Calculated properties

| crystal | space group | system | functional | remark | result |
|---|---|---|---|---|---|
| antifluorite dipotassium selenide | - | Se-site As | the study of a defect (r2SCAN, against HSE06's band edges) | - | E_form (mid-gap Fermi level, growth conditions favoring the defect) 0.74 eV |
| Mg2ScTaO6 | R3 | - | r2SCAN | without LO-TO splitting | highest optical phonon frequency at Γ 789 1/cm |
| Sm2MgZrO6 | P2_1/c, no. 14 | - | HSE06, of the electrons alone, at long wavelengths | - | birefringence magnitude 0.055; refr. index 1.996 |
| PdIn2 | Im-3m, no. 229 | - | r2SCAN | - | formation energy from the elements -0.43 eV/atom |